InGaZnO4 in a low-density amorphous state at 4.75 g/cm³, Zn atom (bonded to 4 O at 1.89 to 2.21 Å), no defects, quench #1 by LAK on r2SCAN geometries (remark: such values missed their lab check; a learned potential made the glass; the sign means little, as η is near 1) -> ⁶⁷Zn quadrupolar coupling constant C_Q 28.0 MHz
amorphous In-Ga-Zn oxide (In:Ga:Zn = 1:1:4), Zn atom (bonded to 4 O; 2.17 Å from the defect) at an O vacancy (charge 0; the missing O was bonded to 1 Ga and 3 Zn; nearest metals Zn at 1.5 Å, Ga at 1.6 Å, Zn at 2.2 Å, Zn at 2.6 Å and Zn at 2.8 Å) by LAK on r2SCAN geometries (remark: such values missed their lab check; a learned potential made the glass; includes a lasting rearrangement of the glass) -> ⁶⁷Zn quadrupolar coupling constant C_Q -25.3 MHz
amorphous gallium-zinc oxide (1:1 Ga:Zn), Zn atom (bonded to 4 O; 2.03 Å from the defect) at an O vacancy (charge +2; the missing O was bonded to 1 Ga and 3 Zn; nearest metals Zn at 2.0 Å, Zn at 2.3 Å, Zn at 2.5 Å, Ga at 3.2 Å and Ga at 3.2 Å) by DFT-r2SCAN (remark: such values missed their lab check; a learned potential made the glass; includes a lasting rearrangement of the glass) -> ⁶⁷Zn quadrupolar coupling constant C_Q 52.6 MHz, EFG tensor asymmetry 0.18
amorphous indium-zinc oxide (1:5 In:Zn), Zn atom (bonded to 4 O at 1.93 to 2.01 Å) (the lower in coupling of 2 such), no defects, quench #1 by HSE06 on r2SCAN geometries (remark: such values missed their lab check; a learned potential made the glass) -> ⁶⁷Zn quadrupolar coupling constant C_Q -20.1 MHz
amorphous In-Ga-Zn oxide (In:Ga:Zn = 2:1:2), Zn atom (bonded to 5 O; to 4 O without the defect; 3.36 Å from the defect) at an O vacancy (charge 0; the missing O was bonded to 1 In, 1 Ga and 1 Zn; nearest metals Ga at 1.5 Å, Zn at 1.6 Å, In at 2.2 Å, Zn at 3.3 Å and Zn at 3.4 Å) by LAK on r2SCAN geometries (remark: such values missed their lab check; a learned potential made the glass) -> ⁶⁷Zn quadrupolar coupling constant C_Q 21.4 MHz
amorphous In-Ga-Zn-O (In:Ga:Zn = 1:3:6), Zn atom (bonded to 4 O; to 3 O without the defect; 3.88 Å from the defect) at an O vacancy holding one H (charge -1; as H on metal; the missing O was bonded to 1 Ga and 2 Zn; nearest metals Ga at 1.5 Å, Zn at 1.7 Å, Zn at 1.8 Å, Zn at 2.7 Å and Ga at 3.3 Å) by LAK on r2SCAN geometries (remark: such values missed their lab check; a learned potential made the glass; metals trap two of the electrons, and in HSE06 such forms are almost never as stable as charge +1) -> ⁶⁷Zn quadrupolar coupling constant C_Q 27.9 MHz
amorphous In-Ga-Zn-O (In:Ga:Zn = 4:1:1), Zn atom (bonded to 4 O; 3.00 Å from the defect) at an O vacancy holding one H (charge +1; as H on metal; the missing O was bonded to 3 In and 1 Ga; nearest metals In at 2.1 Å, Ga at 2.2 Å, In at 2.3 Å, In at 2.7 Å and Zn at 3.0 Å) by HSE06 on r2SCAN geometries (remark: such values missed their lab check; a learned potential made the glass) -> ⁶⁷Zn quadrupolar coupling constant C_Q 25.8 MHz
amorphous In-Ga-Zn-O (In:Ga:Zn = 4:2:3), Zn atom (bonded to 4 O; 3.92 Å from the defect) at an O vacancy holding two H (charge +2; as one H on metal and a hydroxyl; the missing O was bonded to 4 In; nearest metals In at 2.1 Å, In at 2.3 Å, In at 2.6 Å, In at 2.6 Å and In at 3.3 Å) by DFT-r2SCAN (remark: such values missed their lab check; a learned potential made the glass) -> ⁶⁷Zn quadrupolar coupling constant C_Q 16.8 MHz, EFG tensor asymmetry 0.37
amorphous In-Ga-Zn oxide (In:Ga:Zn = 1:2:1), Zn atom (neighbours O at 1.84, 1.88 and 1.90 Å; nearest metal Zn at 3.02 Å; 2.11 Å from the defect) at an O vacancy (charge +2; the missing O was bonded to 2 Ga and 1 Zn; nearest metals Zn at 2.1 Å, Ga at 2.7 Å, Ga at 2.9 Å, Ga at 3.3 Å and Ga at 3.3 Å) by LAK on r2SCAN geometries (remark: such values missed their lab check; a learned potential made the glass; includes a lasting rearrangement of the glass) -> ⁶⁷Zn quadrupolar coupling constant C_Q 56.9 MHz, EFG tensor asymmetry 0.24
amorphous In-Ga-Zn oxide (In:Ga:Zn = 5:1:6), Zn atom (bonded to 4 O; 3.09 Å from the defect) at an O vacancy holding one H (charge -1; as H on metal; the missing O was bonded to 1 In, 1 Ga and 1 Zn; nearest metals Ga at 1.6 Å, In at 2.2 Å, Zn at 2.9 Å, In at 3.3 Å and In at 3.5 Å) by HSE06 on r2SCAN geometries (remark: such values missed their lab check; a learned potential made the glass; it may ionize in a larger cell; metals trap two of the electrons, and in HSE06 such forms are almost never as stable as charge +1) -> ⁶⁷Zn quadrupolar coupling constant C_Q -18.4 MHz
amorphous In-Zn oxide (In:Zn = 1:3), Zn atom (bonded to 4 O at 1.90 to 2.08 Å), defect-free, quenched sample 2 by HSE06 on r2SCAN geometries (remark: such values missed their lab check; a learned potential made the glass) -> ⁶⁷Zn quadrupolar coupling constant C_Q -29.4 MHz
amorphous In-Ga-Zn-O (In:Ga:Zn = 1:1:2), Zn atom (bonded to 5 O; to 4 O without the defect; 2.97 Å from the defect) at an O vacancy (charge +2; the missing O was bonded to 1 In, 1 Ga and 2 Zn; nearest metals Zn at 1.8 Å, In at 2.3 Å, Zn at 2.5 Å, Zn at 3.0 Å and Ga at 3.1 Å) by HSE06 on r2SCAN geometries (remark: such values missed their lab check; a learned potential made the glass; includes a lasting rearrangement of the glass) -> ⁶⁷Zn quadrupolar coupling constant C_Q 25.9 MHz
amorphous indium-zinc oxide (1:1 In:Zn), Zn atom (neighbours O at 1.95, 1.96, 2.05 and 2.18 Å; H at 1.83 Å; nearest metal Zn at 2.76 Å; 1.83 Å from the defect) at an O vacancy holding one H (charge -1; as H on metal; the missing O was bonded to 3 In and 1 Zn; nearest metals In at 1.7 Å, In at 2.3 Å, In at 2.5 Å, In at 2.5 Å and Zn at 3.5 Å) by LAK on r2SCAN geometries (remark: such values missed their lab check; a learned potential made the glass; it may ionize in a larger cell; metals trap two of the electrons, and in HSE06 such forms are almost never as stable as charge +1) -> ⁶⁷Zn quadrupolar coupling constant C_Q -11.5 MHz, EFG tensor asymmetry 0.81
amorphous In-Ga-Zn-O (In:Ga:Zn = 1:3:2), Zn atom (bonded to 4 O at 1.92 to 2.11 Å), no defects, quench #2 by LAK on r2SCAN geometries (remark: such values missed their lab check; a learned potential made the glass) -> ⁶⁷Zn quadrupolar coupling constant C_Q 27.9 MHz
amorphous In-Ga-Zn oxide (In:Ga:Zn = 3:1:2), Zn atom (bonded to 4 O; 2.42 Å from the defect) at interstitial H (charge -1; as a hydroxyl; nearest metals Zn at 2.4 Å, Zn at 2.4 Å, Zn at 2.5 Å, In at 2.8 Å and In at 2.9 Å) by LAK on r2SCAN geometries (remark: such values missed their lab check; a learned potential made the glass; metals trap two of the electrons, and in HSE06 such forms are almost never as stable as charge +1) -> ⁶⁷Zn quadrupolar coupling constant C_Q 21.6 MHz